We ran r2SCAN meta-GGA on P on B's site at the P core of the 30° Shockley partial in BP (F-43m) (Burgers vector 1/6⟨112⟩, line along ⟨110⟩, glide plane (111), core structure: glide set, with its core atoms paired along the line, one defect per 12.8 Å of line) and found that its distance from P to its nearest atom (in the bulk, charge +2) is 2.16 Å and its Löwdin charge of P (in the bulk, charge +2) is 0.34 e.